DFT results

interstitial H in amorphous Ga2O3, mean over 15 sites with 1 Ga around the site, Fermi level at the conduction band minimum, against ½H2 by HSE (remark: a learned potential made the glass; not checked against measurements) => ΔEf for q = -1, considering only hydridic H for q = -1 0.48 eV
monoclinic IGZO (space group P2/m), pair made of interstitial F and interstitial F (F_i–F_i), ordered Ga and Zn rows, Q = 0, site: O, coordination: 2 × Ga (d = 1.89–1.90 Å) + 2 × Zn (d = 1.99–2.34 Å) by r²SCAN => Bader charge on a single O atom at 2.9 Å from the defect centre -0.73 e, Bader charge on a single O atom at 3.0 Å from the defect centre -1.29 e, average partial charge from Bader analysis of 2 oxygen atoms 3.1 Å away from the defect center -1.29 e, Bader charge on a single O atom at 3.2 Å from the defect centre -1.29 e, Bader charge on a single In atom at 3.4 Å from the defect centre 1.95 e, Bader charge on a single Zn atom at 3.5 Å from the defect centre 1.37 e